Task: estimate the GGA-PBEsol result for an As-for-N substitution (As_{N}) (next to 3 Sc and 3 Zr) in Sc3Zr5N8 [R-3m, no. 166] (1 in 16).
Answer: density of states within about 0.4 eV of the Fermi level 0.274 states/eV per atom

Q: What does GGA-PBEsol give for Ru4Cu3Al7 [P4/mmm, no. 123]?
A: The density of states within about 0.4 eV of the Fermi level is 0.360 states/eV per atom, the shear modulus (Hill average) is 95.39 GPa, the Young's modulus (Hill average) is 242.3 GPa, the elastic constant C11 is 279.0 GPa, the elastic constant C12 is 130.6 GPa and the elastic constant C13 is 121.8 GPa.